{"compound": "Ga in place of one Ru atom 2.1 Å below the Ru(0001) surface", "method": "r²SCAN+rVV10 on rescaled rev-vdW-DF2 geometries", "remark": "the same calculation in rev-vdW-DF2 missed its lab check on pure metals", "substitution energy of Ga for Ru (Ga referenced to gas-phase GaH₃ minus 3/2 H₂, Ru to solid Ru) [eV]": -1.79, "segregation energy relative to the equivalent site 4.2 Å below the surface (negative if this site is favored) [eV]": -0.13}
{"compound": "O_W in WSi₂(112) (tetragonal, Si-terminated, site depth 3.1 Å)", "system": "O relaxes off the site", "method": "RPBE on rescaled rev-vdW-DF2 geometries", "remark": "the same calculation in rev-vdW-DF2 missed its lab check on pure metals", "reaction energy for substituting O for W, consuming H₂O(g) and releasing H₂(g) and W(s) [eV]": 2.83, "segregation energy relative to the equivalent site 5.1 Å below the surface (negative if this site is favored) [eV]": -0.78}
{"compound": "O in place of one Al atom in the top plane of the Al/Co-terminated CoAl(110) surface", "system": "O relaxes off the site", "method": "rev-vdW-DF2", "remark": "this method missed its lab check on pure metals; metastable, as the impurity lies lower away from the site", "reaction energy for substituting O for Al, consuming H₂O(g) and releasing H₂(g) and Al(s) [eV]": 2.47, "segregation energy relative to the equivalent site 4.1 Å below the surface (negative if this site is favored) [eV]": -1.85}
{"compound": "Nb(110) slab with a single Ag-for-Nb substitution at 4.6 Å depth", "method": "r²SCAN+rVV10 on rescaled rev-vdW-DF2 geometries", "remark": "the same calculation in rev-vdW-DF2 missed its lab check on pure metals", "ΔE_sub (Ag from Ag(s), Nb to Nb(s)) [eV]": 0.50}
{"compound": "Ta in place of one Ru atom 0.2 Å below the Ru/Si-terminated CsCl-type RuSi(110) surface", "method": "rev-vdW-DF2", "remark": "this method missed its lab check on pure metals", "ΔE_sub (Ta from Ta(s), Ru to Ru(s)) [eV]": 0.89, "segregation energy relative to the equivalent site 4.2 Å below the surface (negative if this site is favored) [eV]": -1.02}
{"compound": "As in place of one Cu atom in the top plane of the Cu(111) surface", "method": "RPBE on rescaled rev-vdW-DF2 geometries", "remark": "the same calculation in rev-vdW-DF2 missed its lab check on pure metals", "substitution energy of As for Cu (As referenced to gas-phase AsH₃ minus 3/2 H₂, Cu to solid Cu) [eV]": -1.09, "segregation energy relative to the equivalent site 4.1 Å below the surface (negative if this site is favored) [eV]": -0.99}
{"compound": "(100) face of tungsten with one phosphorus atom incorporated substitutionally in its first atomic layer", "method": "r²SCAN+rVV10 on rescaled rev-vdW-DF2 geometries", "remark": "the same calculation in rev-vdW-DF2 missed its lab check on pure metals; metastable, as the impurity lies lower away from the site", "substitution energy of P for W (P referenced to gas-phase PH₃ minus 3/2 H₂, W to solid W) [eV]": -2.22, "segregation energy relative to the equivalent site 4.6 Å below the surface (negative if this site is favored) [eV]": -4.04}
{"compound": "P in place of one Si atom 0.4 Å below the Si-terminated ZrSi2(021) surface", "system": "axes c < a < b", "method": "RPBE on rescaled rev-vdW-DF2 geometries", "remark": "the same calculation in rev-vdW-DF2 missed its lab check on pure metals", "substitution energy of P for Si (P referenced to gas-phase PH₃ minus 3/2 H₂, Si to solid Si) [eV]": -0.89, "segregation energy relative to the equivalent site 5.3 Å below the surface (negative if this site is favored) [eV]": -0.79}